First-principles data

A surface Ir atom (bonded to 9 Ir, and to C of the adsorbate; 0.2 Å above the adsorbate-free surface's top heavy atom) beside reacted HCHO (split into CHO (on Ir) and H (on Ir)) on bare (111)-oriented iridium surface (coverage = 0.98/nm2) was studied in r2SCAN ΔSCF on r2SCAN+rVV10 geometries (remark: other products may be lower), where its Ir 4f7/2 core-electron binding energy (CEBE) from EF on a scale anchored to one measured line equals 60.69 eV, its XPS chemical shift of Ir 4f7/2 from the substrate component equals -0.12 eV, its initial-state contribution to the Ir 4f7/2 core-level shift relative to the substrate peak equals -0.36 eV and its final-state (screening) contribution to the Ir 4f7/2 binding energy shift from the substrate line equals 0.24 eV.